Simulation summary

crystal & case & functional & remark & result \\
\hline
fluorinated alpha-Al2O3 (0001) with 15.3 bridge-bonded F/nm² & recoil ejection of O from the surface, O atom held by 4 O-Al bonds to the surface, 2.07 Å below the outermost atom, recoil direction 50° from the outward normal with random open azimuth, 1.37 nm² cell, 0 K & PBEsol on r2SCAN geometries & not checked against measurements & frozen-atom removal energy (to take neutral O far away with every atom frozen) 10.42 eV \\
initially clean amorphous InGaZnO4 in which O is replaced by 2 Br, 0.9 per square nanometre & recoil ejection of ZnBr from the surface, outward-normal kick to the whole ZnBr group incl. shared ligands, 2 Zn-O, 1 Zn-Br and 1 Br-Zn bonds to the surface, Zn 1.53 Å below the highest atom, 1.16 nm² cell, 0 K & PBEsol on r2SCAN geometries & not checked against measurements; a learned potential made the glass & frozen-atom removal energy (to take neutral ZnBr far away with every atom frozen) 6.41 eV \\
adsorbate-free GaN(10-10) & recoil ejection of N from the surface, primary knock-on atom N, 0.91 Å deeper than the outermost atom, 4 N–Ga bonds to the slab, directed along the normal toward vacuum, 0.99 nm² cell, 0 K & PBEsol on r2SCAN geometries & not checked against measurements & frozen-atom removal energy (to take neutral N far away with every atom frozen) 8.61 eV \\
rearranged form of amorphous HfO2 with F, then modified (added HF: 3.3 per nm²) & recoil ejection of OH from the surface, center-of-mass impulse on OH along the outward normal, with its O atom 3.07 Å below the highest atom and 3 O-Hf bonds to the substrate, cell area 1.19 nm², T = 0 K & r2SCAN+rVV10 on r2SCAN geometries & not checked against measurements; a learned potential made the glass & frozen-atom removal energy (to take neutral OH far away with every atom frozen) 6.83 eV \\
pristine Si(100) in the p(2×2) buckled-dimer reconstruction after an uptake of 3.4 HBr nm⁻² & recoil ejection of H from the surface, T = 0 K, cell area A = 1.18 nm², outward recoil ⊥ surface, H bound to 1 surface Si, height −0.62 Å relative to the topmost atom & DFT (r2SCAN) & this method missed its lab check on differences between elements' cohesive energies & frozen-atom removal energy (to take neutral H far away with every atom frozen) 3.52 eV \\
initially adsorbate-free Al(100) slab with F added at an areal density of 0.8 nm⁻² & recoil ejection of AlF from the surface, kick along the outward normal to the group AlF as a whole with ligands that it shared with its neighbours, which has 8 Al-Al and 1 F-Al bonds to the surface and whose Al lies 1.16 Å below the highest atom, 1.27 nm² cell at 0 K & PBEsol on r2SCAN geometries & the same calculation in r2SCAN missed its lab check on differences between elements' cohesive energies & frozen-atom removal energy (to take neutral AlF far away with every atom frozen) 2.83 eV \\
Si0.5Ge0.5(100)-(2×1) with one H per dimer atom plus 6.5 additional O per nm² & recoil ejection of SiO from the surface, outward-normal kick to the whole SiO group incl. shared ligands, 1 Si-Ge, 2 Si-O and 1 O-Si bonds to the surface, Si 2.45 Å below the highest atom, 1.22 nm² cell, 0 K & PBEsol on r2SCAN geometries & not checked against measurements & frozen-atom removal energy (to take neutral SiO far away with every atom frozen) 11.76 eV \\
F/TiN(100) at a coverage of 22.4 atoms/nm² on the initially bare surface & recoil ejection of TiF from the surface, center-of-mass impulse on TiF along the outward normal, with its Ti atom 1.77 Å below the highest atom and 5 Ti-N bonds to the substrate, cell area 0.71 nm², T = 0 K & RPBE on r2SCAN geometries & not checked against measurements & frozen-atom removal energy (to take neutral TiF far away with every atom frozen) 8.76 eV \\